formula; space group; case; functional; result
Cu3NiTe2Se2; Cmm2; -; MACE-MPA-0 (machine-learned potential); volume per atom 23.4 Å³ per atom
Mg2Y3In; P-3m1; Cd substituting for In, 25% Cd; r²SCAN; "lattice parameter a 5.347 Å; unit-cell edge length c 6.560 Å; mean dopant–neighbour distance over the 8 closest atoms 3.258 Å; volume change per atom 0.078 %"
YZrGe(100) surface; #129; film 4.1 angstroms in thickness; HSE; mean density of states in a window of roughly ±0.2 eV centred on EF 1.076 states/eV per atom
Ga4AlP3As2; R3m; (11-20) surface, 7.8 Å film; r²SCAN+SOC; conduction band minimum below the vacuum level 4.08 eV